Computed values

TaVN [P4/nmm], (100) surface, 6.1 Å film; DFT-r2SCAN; N(E) within ~0.2 eV of E_F 0.475 states/eV per atom; spin polarisation of the electronic states near the Fermi level 34.60 %; largest single-site spin moment (m_max) 1.561 μB
PtNiAl2 intermetallic [Pmmm], (110) facet, 6.4 Å slab; DFT-PBEsol (remark: doubtful); N(E) within ~0.2 eV of E_F 0.501 states/eV per atom
RuNi intermetallic, slab cut parallel to the (110) plane, t_film ≈ 9 Å, surface ∥ parent {100}_cubic, outermost Ru → W; revPBE; N(E) within ~0.2 eV of E_F 1.311 states/eV per atom
NiO (nickel oxide) [Fm-3m]; optB86b-vdW (remark: not the ground state; doubtful); N(E) within ~0.2 eV of E_F 0.818 states/eV per atom; average electron speed at the Fermi level 3.385 10⁵ m/s; largest single-site spin moment (m_max) 1.153 μB [experiment: ordered moment 1.77 μB (for Ni)]
Au3In2Ga4 intermetallic [P-3m1], (0001) facet, 10.8 Å slab; DFT-PBE; N(E) within ~0.2 eV of E_F 0.361 states/eV per atom
ZrSeTe [P3m1], ultrathin sheet, 3-layer-thick film; DFT (LDA); N(E) within ~0.2 eV of E_F 0.245 states/eV per atom
Ni2GeSi [Pmn21], (010) surface, 5.2 Å film; DFT-PBEsol; N(E) within ~0.2 eV of E_F 0.631 states/eV per atom
B2 MgAu [Pm-3m], (110) surface, 16.1 Å film; DFT-PBEsol; N(E) within ~0.2 eV of E_F 0.321 states/eV per atom
V2MnFe intermetallic [P4/mmm], (110) facet, 6.0 Å slab; BLYP (remark: doubtful); N(E) within ~0.2 eV of E_F 0.986 states/eV per atom; spin polarisation of the electronic states near the Fermi level -29.49 %; largest single-site spin moment (m_max) 1.231 μB
Pt2Mo-type VNi2 [Immm], (001) surface, 7.5 Å film; DFT-PBE; N(E) within ~0.2 eV of E_F 1.403 states/eV per atom
BaMn2P2 (barium manganese phosphide) [I4/mmm], (101) facet, 3.6 Å slab; DFT-PBEsol; N(E) within ~0.2 eV of E_F 0.916 states/eV per atom; spin polarisation of the electronic states near the Fermi level -56.04 %; largest single-site spin moment (m_max) 2.577 μB
Co2HfSi2 (cobalt hafnium silicide) [I4/mmm]; optB86b-vdW; N(E) within ~0.2 eV of E_F 0.532 states/eV per atom